Simulation summary

| crystal | symmetry | case | theory | remark | ideal tensile strength estimated at the r2SCAN peak strain [GPa] |
|---|---|---|---|---|---|
| elemental silicon (Si) | #227 | ordered alloy with zinc at a site fraction x = 1/16 on the silicon sublattice, neutral Si15Zn cell of symmetry F-43m, in tension along [111], other stresses relaxed | HSE06 on r2SCAN geometries | not checked against measurements; a rough estimate, from a coarse k-mesh; earlier instabilities weren't tested | 19.8 |
| aluminium nitride (AlN) | #186 | wurtzite structure, under a constant hydrostatic tension of 2 GPa, in tension along [0001], other stresses relaxed, stress and strain counted from the hydrostatic state | HSE06 on r2SCAN geometries | not checked against measurements | 40.1 |